adsorbate-free W(110), C atom (in C2H6Ga; bonded to 3 H and Ga, and to W of the surface) of the adsorbed product of the step GaMe3 → GaMe2* + Me*, areal coverage of 0.88 per square nanometer by PBEsol ΔSCF on r2SCAN+rVV10 geometries (remark: not checked against measurements; the product may have lower forms) => core-level C 1s binding-energy shift (relative to C bonded to 3 H and Ga in gaseous GaMe3, after adding the adsorbate-free surface's work function) -1.25 eV
a-In–Ga–Zn–O with cation ratio In:Ga:Zn = 2:1:3, In atom (with a share of the trapped electrons; neighbours O at 2.05, 2.20, 2.39 and 2.41 Å; nearest metal In at 2.88 Å; 1.31 Å from the defect) at an O vacancy (charge 0; the missing O was bonded to 2 In and 2 Zn; nearest metals In at 1.3 Å, Zn at 2.1 Å, In at 2.4 Å, Zn at 3.1 Å and Zn at 3.1 Å) by r2SCAN ΔSCF (remark: not checked against measurements; a learned potential made the glass) => core-level In 3d binding-energy shift (relative to its element's mean in the defect-free film) -0.29 eV